Computed values

Crystal, Symmetry, System, Theory, Remark, Result
Ga4Al3Sb7, R3m, -, DFT (r2SCAN), -, a 4.353 Å; c-axis length 74.52 Å
C14 TaCo2(10-10), P63/mmc, 8.1 Å thick film, DFT (PBEsol), -, γ_surf 3.11 J/m2
KO3Br(11-20), R3m, 17.8 Å thick film, DFT (r2SCAN), -, calculated E_g 4.38 eV
VSnS4, P2/m, "freestanding sheet, thickness 1 layer", DFT-LDA, doubtful: it includes the strain energy of another functional's geometry, ΔE_f -0.65 eV/atom